First-principles data

With HSE06, we obtain for a substitutional iodine impurity at the selenium site (I_Se) in Cu2HgSiSe2Te2 in C2, no. 5 (1 in 8) (remark: doubtful) an energy of substitution of 1.41 eV.

With PET-OMAD-S (machine-learned potential), we obtain for a substitutional scandium impurity at the tantalum site (Sc_Ta) (site 2 of 2) in Ta4VMoC4 in P-1, no. 2 (1 in 12) an energy of substitution of 0.03 eV.

Calculations on a substitutional platinum impurity at the zinc site (Pt_Zn) in wurtzite-stannite Cu2ZnSiS4 (1 in 4) with PET-OMat-S (machine-learned potential) yield an energy of substitution of 2.25 eV.

With PBEsol, we obtain for a substitutional manganese impurity at the molybdenum site (Mn_Mo) in TiMo2 in Fd-3m, no. 227 (1 in 16) an energy of substitution of -0.25 eV.

With MACE-MPA-0 (machine-learned potential), we obtain for a substitutional bromine impurity at the selenium site (Br_Se) in MgAl2Se4 in I-42m, no. 121 (1 in 20) an energy of substitution of 0.14 eV.

Calculations on B substituting for Sn in Ca2SnO4 in Pbam (1 in 4) with MACE-MPA-0 (machine-learned potential) yield an energy of substitution of 0.61 eV.

With PET-OMAD-S (machine-learned potential), we obtain for a substitutional zinc impurity at the cadmium site (Zn_Cd) in CdInSbSe in R3m, no. 160 (1 in 7) an energy of substitution of 0.11 eV.

With r²SCAN, we obtain for a substitutional molybdenum impurity at the tungsten site (Mo_W) in VW2CN2 in P-6m2, no. 187 (1 in 8) an energy of substitution of -0.17 eV.